| Formula | Symmetry | Case | Functional | V/N [A^3/atom] |
|---|---|---|---|---|
| Ta4CuNi2 | #65 | - | PET-OMat-S (machine-learned potential) | 15 |
| LiBiS2 | #166 | -1.5% biaxial strain in the (0001) plane | DFT-LDA | 20 |
| RbAgS | #194 | - | SCAN | 27 |
| Ti3ReNi2 | #123 | +3% uniaxial strain along [100] | r2SCAN meta-GGA | 14 |